Computed values

Formula	Symmetry	Functional	Remark	Result
Ac₂NCl₃	Ibam	r2SCAN+rVV10	-	bulk modulus 41 GPa
Pd₈Zn₂As	Immm	r²SCAN	-	mean Bader basin volume (Pd) 16.2 Å³; mean Bader basin volume (Zn) 11.4 Å³; mean Bader basin volume (As) 13.6 Å³
Rb₂LiPBr₆	Fm-3m	r2SCAN+rVV10	-	distance to the next valence band 0.41 eV
Cs2Mn3ScF12	R-3m	r²SCAN	-	mean spins with what they induce (Mn) 4.65 μB
MgZn₄Co₆O₁₆	Cm	r2SCAN+U	-	volume 9.9 Å³/atom
Tl₂HfSi₃O₉	P6₃/m	r²SCAN	-	electrons per atom (filled shells, Si 3p) 0.9; band centre from the valence band top (filled shells, Si 3p) -4.65 eV; electrons per atom (filled shells, O 2p) 5.1; band centre from the valence band top (filled shells, O 2p) -2.75 eV
La₂Ni₂In	P4/mbm	r²SCAN	-	states at the Fermi level per eV per atom of its element (La 5d) 0.64; states at the Fermi level per eV per atom of its element (La 4f) 0.097; states at the Fermi level per eV per atom of its element (Ni 3d) 0.39; states at the Fermi level per eV per atom of its element (In 5s) 0.044; states at the Fermi level per eV per atom of its element (In 5p) 0.64
Sc₃MnGa₃Ge₂	P-62m	r²SCAN	metallic, and in good metals electrons carry most of the heat	bulk over shear modulus 1.56; longitudinal sound speed 5.50 km/s; transverse sound speed 3.23 km/s; mean sound speed 3.58 km/s; Debye temperature 412 K; minimum lattice thermal conductivity 0.99 W/(m K)
Ba₂Rh₃IrO₁₂	R3m	r²SCAN	-	sizes of spin moments (with spin-orbit coupling, Rh) 0.68 μB; sizes of spin moments (with spin-orbit coupling, Ir) 0.34 μB; net spin moment (with spin-orbit coupling) 3.78 μB per formula unit
MgAlVO₄	Imma	r2SCAN+U	-	field gradient Vzz (Mg) 0.43 ×10²¹ V/m²; field gradient's asymmetry (Mg) 0.39; quadrupole coupling size (Mg) 2.05 MHz; highest NQR line (Mg) 0.598 MHz; field gradient Vzz (Al) 0.32 ×10²¹ V/m²; field gradient's asymmetry (Al) 0.50
HoCo₃B₂	P6/mmm	r²SCAN	-	quadrupole coupling size (B) 0.233 MHz; highest NQR line (B) 0.117 MHz
IrPd₅Al₆	Immm	r²SCAN	-	plasma frequency 5.85 eV; rms Fermi velocity 7.11 ×10⁵ m/s; resistivity times mean free path 10.9 ×10⁻¹⁶ Ω m²; lowest plasma frequency 5.45 eV; highest plasma frequency 6.11 eV; resistivity times mean free path along best axis 9.59 ×10⁻¹⁶ Ω m²
Ba₅Pd₂Au₅	C2/m	r²SCAN	-	nearest neighbours (Pd–Au) 2.76 Å; nearest neighbours (Au–Au) 2.94 Å; nearest neighbours (Ba–Au) 3.25 Å; nearest neighbours (Ba–Pd) 3.32 Å
La₄RhAg	F-43m	r²SCAN	-	states at the Fermi level 1.03 per eV per atom
Ta₅Mo₄Co	P4/mmm	r²SCAN	-	formation energy -0.18 eV/atom
Sr2ScO3I	P4/nmm	r2SCAN+rVV10 shifted to the HSE06 gap	-	onset of direct absorption at 1 per μm 5.33 eV; calculated onset above band gap 0.35 eV; onset of direct absorption at 10 per μm 6.01 eV; direct absorption at 589 nm 0.00 per μm; efficiency of an ideal solar cell 0.5 μm thick by direct absorption 0.0 %
NbTeBr₃	P2/c	r2SCAN+rVV10	-	bulk over shear modulus 2.38; longitudinal sound speed 2.34 km/s; transverse sound speed 1.22 km/s; mean sound speed 1.36 km/s; Debye temperature 131 K; minimum lattice thermal conductivity 0.28 W/(m K)
Y₁₂Ru₆Bi	Im-3	r²SCAN	-	field gradient Vzz (Bi) 0.00 ×10²¹ V/m²
VOF₃	P2₁/c	r2SCAN+rVV10	-	quadrupole coupling size (O) 1.50 MHz; highest NQR line (O) 0.437 MHz
Sr₃TeO₄I₂	Amm2	r²SCAN	-	distance to the next valence band 0.23 eV
HfMoZn₄	F-43m	r²SCAN	-	electrons per atom (filled shells, Hf 5d) 3.7; band centre from the Fermi level (filled shells, Hf 5d) -1.71 eV; electrons per atom (filled shells, Mo 4d) 5.8; band centre from the Fermi level (filled shells, Mo 4d) -1.23 eV; electrons per atom (filled shells, Zn 3d) 9.9; band centre from the Fermi level (filled shells, Zn 3d) -7.37 eV
Ca₂N₂Se	P-1	r2SCAN shifted to the HSE06 gap	-	refractive index at 589 nm (at 20° from b) 2.57; refractive index at 589 nm (at 16° from c) 3.10; refractive index at 589 nm (at 19° from a) 4.15
IrSb₂O₆	P4₂/mnm	r²SCAN	-	states at Fermi level with spin-orbit coupling 0.18 per eV per atom
Y₃Pt₈Cu	R3m	r²SCAN	-	nearest neighbours (Pt–Pt) 2.65 Å; nearest neighbours (Pt–Cu) 2.80 Å; nearest neighbours (Y–Pt) 2.96 Å